Q: What does PBE+D3(BJ) give for a neutral W-on-Mo antisite (W_Mo) (site 2 of 2) in NbWMo₂S₈ (space group P3m1, No. 156) (36-atom supercell) (remark: doubtful)?
A: The density of states within about 0.4 eV of the Fermi level is 0.187 states/eV per atom.

Q: What does LDA give for Ta₃Nb₂WC₆ (space group P6̄2m, No. 189)?
A: The density of states within about 0.4 eV of the Fermi level is 0.680 states/eV per atom and the energy of mixing from TaNbC2 and TaWC2 in the P-6m2 structure is 12.68 meV/atom.